First-principles data

| Crystal | System | Functional | Remark | Result |
|---|---|---|---|---|
| bare (1-102) surface of α-Al2O3 | ordered monolayer of the phosphonic acid C4H11O3P (R-PO(OH)2 → RPO3H* + H*, R = butyl, H* on a surface anion), 2.74 molecules per nm², 2 per cell | rev-vdW-DF2 | this kind of calculation missed its lab check; such changes were mostly too negative; protons moved, so the layer isn't quite the equation's product | work function shift ΔΦ on coating (vacuum-level step, excluding band bending) -0.51 eV |
| bare tetragonal SrTiO3(001), SrO-ended | ordered monolayer of the sulfonic acid C8H18O3S (R-SO3H → RSO3* + H*, R = octyl, H* on a surface anion), 4.95 molecules per nm², 3 per cell | rev-vdW-DF2 | this kind of calculation missed its lab check; such changes were mostly too negative | work function shift ΔΦ on coating (vacuum-level step, excluding band bending) 1.95 eV |
| bare monoclinic ZrO2(001) | ordered monolayer of the amine C6H7N (R-NH2 → RNH2*, R = phenyl), 2.48 molecules per nm², 2 per cell | rev-vdW-DF2 | this kind of calculation missed its lab check; such changes were mostly too negative; the surface may rebuild to a lower form; includes a rearrangement of the surface | work function shift ΔΦ on coating (vacuum-level step, excluding band bending) -1.29 eV |
| bare rutile GeO2(110) | ordered monolayer of the alcohol C8H18O (R-OH → RO* + H*, R = octyl, H* on a surface anion), 4.2 molecules per nm², 3 per cell | rev-vdW-DF2 | this kind of calculation missed its lab check; sensitive to the slab's thickness; such changes were mostly too negative; protons moved, so the layer isn't quite the equation's product | work function shift ΔΦ on coating (vacuum-level step, excluding band bending) -2.31 eV |
| diamond(111), with one H on each top C atom | ordered monolayer of the alkene C14H28 (C-H* + R-CH=CH2 → C-CH2CH2R*, R = dodecyl), 5.21 molecules per nm², 2 per cell | r2SCAN+rVV10 on rev-vdW-DF2 geometries | this kind of calculation missed its lab check; such changes were mostly too negative | work function shift ΔΦ on coating (vacuum-level step, excluding band bending) -0.41 eV |
| adsorbate-free W(110) surface | ordered monolayer of the phosphonic acid C6H7O3P (R-PO(OH)2 → RPO3H* + ½ H2, R = phenyl), 4.04 molecules per nm², 2 per cell | BEEF-vdW on rev-vdW-DF2 geometries | this kind of calculation missed its lab check; such changes were mostly too negative; a ring has leant over, and binds through its carbons; a proton has passed between the heads, so the equation gives their average form | ΔΦ -0.43 eV |
| bare monoclinic HfO2(001) substrate | ordered monolayer of the sulfonic acid C6H6O3S (R-SO3H → RSO3* + H*, R = phenyl, H* on a surface anion), 2.53 molecules per nm², 2 per cell | optB88-vdW on rev-vdW-DF2 geometries | this kind of calculation missed its lab check; such changes were mostly too negative; the surface may rebuild to a lower form; includes a rearrangement of the surface | work function shift ΔΦ on coating (vacuum-level step, excluding band bending) -0.93 eV |
| bare Pd(111) | ordered monolayer of the carboxylic acid C9H18O2 (R-COOH → RCOO* + ½ H2, R = octyl), 3.81 molecules per nm², 1 per cell | r2SCAN+rVV10 on rev-vdW-DF2 geometries | this kind of calculation missed its lab check; r2SCAN+rVV10's magnetism here may be an artefact; such changes were mostly too negative | ΔΦ -1.13 eV |
| uncoated hexagonal La2O3 (0001) | ordered monolayer of the sulfonic acid C10H5F17O3S (R-SO3H → RSO3* + H*, R = 1H,1H,2H,2H-perfluorodecyl, H* on a surface anion), 2.49 molecules per nm², 1 per cell | r2SCAN+rVV10 on rev-vdW-DF2 geometries | this kind of calculation missed its lab check; such changes were mostly too negative; includes a rearrangement of the surface | work function shift ΔΦ on coating (vacuum-level step, excluding band bending) -0.32 eV |
| clean AlN(10-10) surface | ordered monolayer of the thiol C6H6S (R-SH → RS* + H*, R = phenyl, H* on a surface anion), 2.59 molecules per nm², 2 per cell | rev-vdW-DF2 | this kind of calculation missed its lab check; such changes were mostly too negative | work function shift ΔΦ on coating (vacuum-level step, excluding band bending) -0.64 eV |
| hydroxylated wurtzite ZnO(0001), with 5.6 bridging OH per nm² | ordered monolayer of the silanetriol C10H7F17O3Si (O-H* + R-Si(OH)3 → O-Si(OH)2R* + H2O, R = 1H,1H,2H,2H-perfluorodecyl), 2.22 molecules per nm², 2 per cell | optB88-vdW on rev-vdW-DF2 geometries | this kind of calculation missed its lab check; the polar slab has an unscreened field; such changes were mostly too negative; the silanes aren't cross-linked; protons moved, so the layer isn't quite the equation's product; includes a rearrangement of the surface | work function shift ΔΦ on coating (vacuum-level step, excluding band bending) 2.47 eV |
| bare rutile SnO2(110) | ordered monolayer of the sulfonic acid C8H18O3S (R-SO3H → RSO3* + H*, R = octyl, H* on a surface anion), 2.33 molecules per nm², 1 per cell | r2SCAN+rVV10 on rev-vdW-DF2 geometries | this kind of calculation missed its lab check; sensitive to the slab's thickness; such changes were mostly too negative | work function shift ΔΦ on coating (vacuum-level step, excluding band bending) -1.25 eV |
| adsorbate-free Co(0001) surface | ordered monolayer of the alkyne C8H6 (R-C≡CH → RCC* + ½ H2, R = phenyl), 3.17 molecules per nm², 1 per cell | r2SCAN+rVV10 on rev-vdW-DF2 geometries | this kind of calculation missed its lab check; such changes were mostly too negative | ΔΦ -1.31 eV |
| bare rutile TiO2(110) | ordered monolayer of the thiol C7H8S (R-SH → RS* + H*, R = benzyl, H* on a surface anion), 5.23 molecules per nm², 2 per cell | optB88-vdW on rev-vdW-DF2 geometries | this kind of calculation missed its lab check; sensitive to the slab's thickness; such changes were mostly too negative; not every molecule is bonded to the surface; protons moved, so the layer isn't quite the equation's product | work function shift ΔΦ on coating (vacuum-level step, excluding band bending) -1.59 eV |
| adsorbate-free Ta(110) surface | ordered monolayer of the carboxylic acid C13H26O2 (R-COOH → RCOO* + ½ H2, R = dodecyl), 5.21 molecules per nm², 2 per cell | rev-vdW-DF2 | this kind of calculation missed its lab check; such changes were mostly too negative; a carboxylate has bent over, and binds through its carbon too | ΔΦ -1.31 eV |
| clean NiAl(110) surface | ordered monolayer of the thiol C11H22S (R-SH → RS* + ½ H2, R = undec-10-enyl), 3.46 molecules per nm², 2 per cell | rev-vdW-DF2 | this kind of calculation missed its lab check; such changes were mostly too negative | ΔΦ -0.76 eV |
| bare TiN(100) | ordered monolayer of the phosphonic acid C12H24F3O3P (R-PO(OH)2 → RPO3H* + ½ H2, R = 12,12,12-trifluorododecyl), 4.48 molecules per nm², 2 per cell | optB88-vdW on rev-vdW-DF2 geometries | this kind of calculation missed its lab check; such changes were mostly too negative; noisy by about 0.05 eV | ΔΦ 2.34 eV |
| bare β-Ga2O3(010) | ordered monolayer of the thiol C4H10S (R-SH → RS* + H*, R = butyl, H* on a surface anion), 1.46 molecules per nm², 1 per cell | rev-vdW-DF2 | this kind of calculation missed its lab check; such changes were mostly too negative | work function shift ΔΦ on coating (vacuum-level step, excluding band bending) -1.51 eV |
| clean ZrN(100) surface | ordered monolayer of the phosphonic acid C8H19O3P (R-PO(OH)2 → RPO3H* + ½ H2, R = octyl), 3.82 molecules per nm², 2 per cell | BEEF-vdW on rev-vdW-DF2 geometries | this kind of calculation missed its lab check; such changes were mostly too negative | ΔΦ 0.34 eV |
| bare GaN(10-10) | ordered monolayer of the thiol C11H22S (R-SH → RS* + H*, R = undec-10-enyl, H* on a surface anion), 3.04 molecules per nm², 1 per cell | optB88-vdW on rev-vdW-DF2 geometries | this kind of calculation missed its lab check; such changes were mostly too negative | work function shift ΔΦ on coating (vacuum-level step, excluding band bending) 0.00 eV |
| adsorbate-free Rh(111) surface | ordered monolayer of the alcohol C18H38O (R-OH → RO* + ½ H2, R = octadecyl), 5.36 molecules per nm², 1 per cell | r2SCAN+rVV10 on rev-vdW-DF2 geometries | this kind of calculation missed its lab check; such changes were mostly too negative | ΔΦ -1.56 eV |